DFT results

Q: What does vdW-DF2 give for KHCl2 (space group R-3m) (remark: without LO-TO splitting)?
A: The highest optical phonon frequency at Γ is 698 1/cm.